Calculated properties

WPd2Ag(110) surface (space group #123), 3.9 Å thick / HSE12s / workfunction 4.53 eV
Ba2PdGa2(010) surface (space group #12), 8.6 Å thick / TM / density of states within about 0.2 eV of the Fermi energy 0.864 states/eV per atom
IrRh2Co4 (space group C2/m), (100) surface, 12.7 Å film / DFT-HSE06 / calculated E_gap 0.00 eV
PdBr3 (space group C2/m), sheet, 3 layers / HSE06+D3(BJ) / workfunction 6.18 eV
KClF6(11-20) surface (space group #148), 11.2 Å thick / DFT-PBEsol / ionization potential (IP) 8.27 eV
CuIn5 (space group I4/mcm), (100) surface, 3.5 Å film / PET-OMat-S (machine-learned potential) / surface formation energy 0.47 J/m²
ScAl2(11-20) surface (space group #191), 6.7 Å thick / DFT (LDA) (remark: doubtful: it includes the strain energy of another functional's geometry) / surface formation energy 1.57 J/m²
NbCo (space group Pnma), (001) surface, 5.0 Å film / GAM / workfunction 3.90 eV
Ti2VGe2(100) surface (space group #127), 9.8 Å thick / r2SCAN+D3(BJ)-ATM (remark: doubtful: it includes the strain energy of another functional's geometry) / surface formation energy 2.44 J/m²
LaPt4Ge12 (space group Im-3), neutral C interstitial, 34-atom cell / DFT-HSE06 / density of states within about 0.4 eV of the Fermi energy 0.321 states/eV per atom
Pd5Zn (space group C2/m) / DFT-PBEsol / density of states within about 0.4 eV of the Fermi energy 1.135 states/eV per atom / G_H 56.69 GPa / Hill-averaged Young's modulus 154.8 GPa / Poisson's ratio (Voigt–Reuss–Hill average) 0.365 / polycrystalline longitudinal sound velocity 4.811 km/s / transverse wave speed c_T in a polycrystalline solid 2.216 km/s
Sb2SeTe2 (space group #11), atomically thin sheet, 2 layers thick / rVV10 / ionization potential (IP) 5.14 eV
AgCd2GaS4 (space group Pmn21), Co substituting for Ga, 1 in 4 / MACE-MPA-0 (machine-learned potential) / ΔE_sub 1.90 eV
LaCoAl(010) surface (space group #14), 8.8 Å thick / DFT-r2SCAN / workfunction 3.22 eV
YbCeSe3(100) surface (space group #63), 6.0 Å thick / DFT-HSE06 / E_vac − E_CBM 4.77 eV
Sr2CuO2Cl (space group #166), S_O, site fraction 1/8 / HISS / calculated largest spacing between adjacent energy levels near the Fermi level 4.662 eV / calculated HOMO-LUMO gap 4.662 eV
Ga3N2P(100) surface (space group #44), 10.2 Å thick / r2SCAN+D3(BJ) / E_vac − E_CBM 3.78 eV
Nb12InAl3 (space group Pmmm), neutral Nb vacancy (site 4 of 5), 32-atom cell / DFT-PBEsol / density of states within about 0.4 eV of the Fermi energy 1.127 states/eV per atom
ZrMnGe(001) surface (space group #139), 13.5 Å thick / DFT (LDA) / density of states within about 0.2 eV of the Fermi energy 0.795 states/eV per atom / spin polarization P close to the Fermi level -13.04 % / highest spin moment of any atom 2.741 μ_B
SrAg3Ga(100) surface (space group #107), 4.7 Å thick / HISS / density of states within about 0.2 eV of the Fermi energy 0.434 states/eV per atom
Nb3B2 (space group #127), Al_Nb (6-fold site), site fraction 1/18 / r2SCAN+D3(BJ)-ATM (remark: doubtful: it includes the strain energy of another functional's geometry) / ΔE_sub 2.46 eV
Nb3VGa2C2 (space group #156), Ge_Ga (next to 6 Ga, 3 Nb and 3 V), site fraction 1/8 / HISS / density of states within about 0.4 eV of the Fermi energy 0.327 states/eV per atom
YSc7N8 (space group #47), Al_Sc (site 3 of 4), site fraction 1/14 / DFT-r2SCAN / calculated largest spacing between adjacent energy levels near the Fermi level 0.450 eV / calculated HOMO-LUMO gap 0.450 eV
Pd2Te(001) surface (space group #139), 12.3 Å thick / DFT-r2SCAN / workfunction 4.33 eV